DFT results

CF₄ on Si(100)-(2×1) with each dimer atom capped by a single F, intact molecule, surface coverage 0.85 nm^-2 / r2SCAN+rVV10 / d_min(F_ads···F_surf), nonbonded: 2.79 Å / largest change in C-F bond length on adsorption: 0.018 Å